First-principles data

At the DFT-HSE06 level, Pb6 S4 Se1 Te1 (space group No. 8) shows a calculated largest gap near EF of 1.351 eV and a calculated E_gap (HOMO-LUMO) of 1.351 eV.

According to SevenNet-0 (machine-learned potential), a (0001) slab of Ag3 Mg2 Sc2 (space group No. 166) (14.2 Å thin film) has a specific surface energy of 0.6 J/m2.

According to DFT-PBEsol, a (100) slab of Fe1 Ir2 W1 (space group No. 139) (5.7 Å thin film) has a mean nearest-neighbour distance of 2.610 Å, an extent of the slab's atomic coordinates along the surface normal of 3.756 Å and a minimum interatomic distance of 2.584 Å.

According to PET-OMat-S (machine-learned potential), Sc3Rh (space group Pnma) has a volume per atom of 22 Å³/atom.

At the DFT-HSE06 level, Ge1 Se2 Sn2 Te2 (space group No. 12) shows a density of states within about 0.4 eV of the Fermi energy of 0.310 states/eV per atom and a mixing enthalpy with respect to C2/m Sn2GeTe4 and C2/m Sn2GeSe4 of 22.54 meV per atom.

At the vdW-DF3-opt1 level, a (100) slab of In1 Na5 O4 (space group No. 59) (11.0 Å thin film) shows an electron affinity χ of 2.7 eV.

According to vdW-DF3-opt2, La4AgGa (space group P4/mcc) has a density of states within about 0.4 eV of the Fermi energy of 1.322 states/eV per atom.

According to vdW-DF2, Cu1 O6 Pt1 Sr3 (space group No. 15) (remark: not the ground state) has a maximum local spin moment of 0.541 Bohr magnetons.